| crystal | case | method | largest F-Os-O angle [degrees] | smallest O-Os-O angle [degrees] | largest O-Os-O angle [degrees] |
|---|---|---|---|---|---|
| gaseous OsO3F2⁺ | doublet, cation of: difluorotrioxoosmium | ωB97X-D3(BJ) | 147 | 87 | 107 |